DFT results

[B2GP-PLYP-D3(BJ)//ωB97X-D3(BJ)] gas-phase dissociative ionization e⁻ + B(NH2)(NHtBu)2 → B(NH2)(NHtBu) + NHtBu⁺ (rearranged) + 2 e⁻ (remark: not checked against measurements): thermochemical threshold E_th(0 K) = 9.82 eV
[r2SCAN with half a core hole] non-crystalline In-Ga oxide of metal composition In:Ga = 2:1, O atom (neighbours Ga at 1.91 Å (which has 4 O), Ga at 1.97 Å (5 O), In at 2.23 Å (5 O), In at 2.26 Å (5 O); 2.9 Å from the defect) at an O vacancy (charge +2; the missing O was bonded to 2 In and 1 Ga; nearest metals Ga at 1.8 Å, In at 2.5 Å, In at 2.6 Å, In at 2.9 Å and In at 3.4 Å) (remark: such values missed their lab check; a learned potential made the glass; includes a lasting rearrangement of the glass): ΔE_onset (O K-edge XAS, relative to the same atom without the defect) = -0.23 eV, change in oxygen K-edge X-ray absorption centroid energy from that of the same atom without the defect = 0.10 eV
[r2SCAN+rVV10] antimonselite (Sb2Se3), antimony-site tungsten, on the 4c site with 5 Se neighbours at a mean 2.84 Å (remark: the spin is unsure; this charge state isn't settled): m_loc(W), q = -1, PAW-sphere projection = 2.10 μ_B, m_loc(W), q = -2, PAW-sphere projection = 2.18 μ_B
[ωB97X-D3(BJ)] gas-phase protolysis SiCl(CH3)3 + CH3C(O)OH → SiCl(CH3)2(OC(CH3)(O)) + CH4: entropy change of the reaction at 298 K and 1 bar = -26.4 J/(mol K), ΣZPE(products) − ΣZPE(reactants) = -3.9 kJ/mol
[LAK on r2SCAN geometries] amorphous InGaZnO4 generated with a cooling rate of 270 K/ps, O atom (bonded to 1 In, 1 Ga and 2 Zn; 3.08 Å from the defect) at an O vacancy (charge +2; the missing O was bonded to 1 In, 1 Ga and 1 Zn; nearest metals Zn at 1.9 Å, In at 2.2 Å, Zn at 2.5 Å, Ga at 3.1 Å and Zn at 3.4 Å) (remark: such values missed their lab check; a learned potential made the glass; includes a lasting rearrangement of the glass): ¹⁷O C_Q = -2.05 MHz
[LAK ΔSCF on r2SCAN geometries] non-crystalline In–Ga–Zn oxide with [In]:[Ga]:[Zn] = 1:3:6, Ga atom (with a share of the trapped electrons; neighbours O at 1.88, 1.90 and 1.94 Å; nearest metal Zn at 2.53 Å; 1.61 Å from the defect) at an O vacancy (charge 0; the missing O was bonded to 1 Ga and 3 Zn; nearest metals Ga at 1.6 Å, Zn at 1.6 Å, Zn at 2.1 Å, Zn at 2.4 Å and Ga at 3.4 Å) (remark: not checked against measurements; a learned potential made the glass): E_B(Ga 2p) − ⟨E_B(Ga 2p, defect-free film)⟩ = -0.59 eV
[r2SCAN+rVV10//rev-vdW-DF2] atomic O on MeCp-precovered (1.9 nm⁻²) Ru(0001), 1.59 nm² cell (remark: the same calculation in rev-vdW-DF2 missed its lab check on clean surfaces; the clean surface's cell may differ in width): change in adsorbate binding energy from the clean surface (positive = weakened, negative = strengthened) = 0.05 eV
[rev-vdW-DF2] (CH3)3CNH2* → CH3C(CH2)(CH3)NH2* + H* on EtCp-precovered Mo(110) (2.3 EtCp/nm²), 1.75 nm² cell (remark: this method missed its lab check on clean surfaces' barriers; the clean surface's cell may differ in width): change in apparent activation energy relative to the clean surface, both measured from the gas phase = 0.73 eV